r2SCAN run on Sr₂Mg₂SiGe (P2₁/m, monoclinic) finished: density = 3.455 g/cm³, mean distance to the nearest neighbour = 2.977 Å
HSE06 run on TaTi3O8 (R-3) finished: volume = 9.8 Å³/atom
r2SCAN run on SnGe₅SeTe₅ (Cm, monoclinic), -3% uniaxial strain along [001] finished: lattice constant a = 23.50 Å, lattice constant b = 4.227 Å, lattice constant c = 7.051 Å, density = 5.912 g/cm³, mean distance to the nearest neighbour = 2.751 Å, shortest distance from Sn to its first shell of neighbours = 2.815 Å
PBEsol run on ScPdGa (P6̄2m, hexagonal) finished: density of states within about 0.2 eV of the Fermi level = 0.660 states/eV per atom
optB86b-vdW run on FeCSi (C2/m, monoclinic), no spin finished: computed band gap = 0.00 eV
PBEsol run on TiCo₆Al₅ (Cmmm, orthorhombic) finished: elastic Debye temperature = 571.4 K
vdW-DF-cx run on AuNi2InSb (P3m1) finished: density of states within about 0.2 eV of the Fermi level = 0.419 states/eV per atom
r2SCAN run on InGa₃N₃Sb (Cm, monoclinic), +2.4% biaxial strain in the (001) plane finished: volume = 19.1 Å³/atom
PET-OMat-S+D3(BJ) (machine-learned potential) run on LaGdH₂I₄ (C2/m, monoclinic) finished: shear modulus (Hill average) = 17.67 GPa, Young's modulus (Hill average) = 43.23 GPa, Poisson's ratio (Hill average) = 0.223
PBEsol run on Ba₂SrZr₂SnO₉ (P3̄m1, trigonal) finished: mean electron effective mass = 0.76 m_e
HSE06+D3 run on Sb₂Se₂Te (R3̄m, rhombohedral), at 1 GPa finished: lattice constant a = 4.070 Å, lattice constant c = 29.05 Å, density = 6.324 g/cm³, mean distance to the nearest neighbour = 2.847 Å, shortest distance from Te to its first shell of neighbours = 3.112 Å, longest distance from Te to its first shell of neighbours = 3.112 Å; vs measured: Sb2Se2Te (tetradymite type, R-3m) at ambient pressure: a = 4.105 Å
M05-2X run on MgCd5O6 (P31m) finished: computed band gap = 4.49 eV
PBEsol run on InPbSb (P6₃mc, hexagonal), -3% biaxial strain in the (0001) plane finished: density of states within about 0.2 eV of the Fermi level = 0.436 states/eV per atom, energy relative to the unstrained cell = 11.16 meV/atom, mean in-plane stress, positive in tension = -1.950 GPa
PBEsol run on TaWSi₃C₅ (P3m1, trigonal) finished: volume = 11.5 Å³/atom
LDA run on Ti₃Sn (Pm3̄m, cubic), +1.12% shear strain between [110] and [001] (remark: doubtful) finished: mean Fermi velocity = 1.993 10⁵ m/s
RPA@r²SCAN run on TiBi (P6₃/mmc, hexagonal), started as P63/mmc finished: formation energy = -0.18 eV/atom
HISS run on Cm₃CdO₄ (R3̄m, rhombohedral) finished: largest spin moment on one atom = 6.588 μB
PBEsol run on Ba₃TiO₅ (P4̄3m, cubic) finished: shear modulus (Hill average) = 21.60 GPa, Young's modulus (Hill average) = 59.21 GPa, elastic constant C11 = 99.16 GPa, elastic constant C12 = 64.75 GPa, elastic constant C44 = 25.16 GPa
LDA run on WPt₄S₇Se₃ (P3m1, trigonal) (remark: doubtful: it includes the strain energy of another functional's geometry) finished: formation energy = -0.46 eV/atom
PBEsol run on Ti₃Ni (I4/mmm, tetragonal) finished: formation energy = -0.09 eV/atom
r²SCAN+D3(BJ) run on Ta₅S₈ (C2/m, monoclinic), +0.8% biaxial strain in the (100) plane finished: lattice constant a = 25.31 Å, lattice constant b = 3.278 Å, lattice constant c = 5.791 Å, density = 8.213 g/cm³, mean distance to the nearest neighbour = 2.453 Å, shortest distance from S to its first shell of neighbours = 2.427 Å
r2SCAN run on Ag₂Cu₅ (R3̄m, rhombohedral) finished: density of states within about 0.2 eV of the Fermi level = 0.277 states/eV per atom, energy relative to the I4/mmm structure = 45.80 meV/atom
PBEsol run on Ba2SrCdTe4 (P2/m) finished: bulk modulus = 36 GPa
HISS run on Ti2Ag (Cmmm) finished: density of states within about 0.4 eV of the Fermi level = 0.488 states/eV per atom, spin polarisation near the Fermi level = -0.82 %, largest spin moment on one atom = 1.299 μB
GW (G0W0@r²SCAN) run on LaSiO (R3̄m, rhombohedral) finished: computed smallest direct gap = 1.396 eV, median energy of the optical transitions = 4.179 eV
HSE06 run on BaSr3O8 (Fmmm) finished: computed band gap = 4.19 eV
HSE06 run on Ag₂Cu₂O₃ (I4₁/amd, tetragonal) (remark: doubtful) finished: net magnetic moment = 0.29 μB/atom
LAK run on V2CrRuN4 (P3m1) finished: computed band gap = 0.00 eV
HSE06 run on SnAsS₃ (R3̄, rhombohedral) finished: computed smallest direct gap = 1.596 eV
HSE06 run on Li₃CeSb₂ (P3̄m1, trigonal), +1.2% shear strain between [11-20] and [1-100] finished: largest spin moment on one atom = 0.988 μB
r²SCAN+rVV10 run on PdSnSe₄ (C2/m, monoclinic), started as P-1 finished: shortest distance from Pd to another atom = 2.528 Å
HSE06 run on Nb2Co3Cu (R-3m) finished: elastic constant C33 = 406.0 GPa, elastic constant C44 = 90.29 GPa, Poisson's ratio (Hill average) = 0.294, longitudinal speed of sound in a polycrystal = 6.293 km/s, transverse speed of sound in a polycrystal = 3.401 km/s, elastic Debye temperature = 485.4 K